Computed values

dopant–vacancy pair (Mn on Ti, vacancy on O) at the 180° domain wall parallel to (100) in tetragonal PbTiO$_{3}$, a, b matched to SrTiO$_{3}$, Q = 0 e, positions (0.5, 0.5, 0.5) and (0.5, 0.5, 0) relative to the paraelectric parent cell, defect density 1 per 65 Å² of wall
functional: r²SCAN on r²SCAN+rVV10 geometries
remark: not checked against measurements; the defect partly reverses its neighbours; the wall slides freely from some places
defect-to-DW binding energy (positive means attraction): 0.051 eV

Be dopant on the Ga sublattice at the (21$\bar{3}$0)-plane 180° domain wall in wurtzite GaN, array of kinks spaced 2.5 cells apart on an IDB*, wall moves as the kinks move, defect of charge -1, wall area 87 Å²/defect
functional: HSE06 on r²SCAN+rVV10 geometries
remark: not checked against measurements; uncorrected for its images' field, which can attract the wall
defect-to-DW binding energy (positive means attraction): 0.148 eV
absolute difference in defect energy between the two domains: 0.000 eV

substitutional N_O defect at the (010) 180° domain wall of Pca2_1 ZrO$_{2}$, tetragonal order retained and polar layers in registry across the DW, defect charge -1, site (0.25, 0.25, 0.25) of the nonpolar reference cell, O site coordination 4, 1 defect/54 Å² of DW
functional: r²SCAN on r²SCAN+rVV10 geometries
remark: not checked against measurements; uncorrected for its images' field, which can attract the wall
defect-to-DW binding energy (positive means attraction): -0.002 eV
absolute difference in defect energy between the two domains: 0.002 eV

Al on the Zr sublattice paired with a missing O atom at the 180° ferroelectric domain wall on (010) in polar orthorhombic (Pca2₁) ZrO$_{2}$, sign change of the tetragonal order parameter at a locally Pbca wall, polar sheets in register, charge +1 defect at (x, y, z) = (0, 0, 0) and (-0.25, -0.25, -0.25) of the nonpolar parent cell, 3-fold O site, one such defect every 54 Å² of wall
functional: PBEsol on r²SCAN+rVV10 geometries
remark: not checked against measurements; the defect partly reverses its neighbours; the defect changes its form as the wall passes; a layer can be half reversed, so the wall's places are only nominal; a lower form, in which an atom hops or much of the host moves, isn't counted; uncorrected for its images' field, which can attract the wall
defect-to-DW binding energy (positive means attraction): -0.072 eV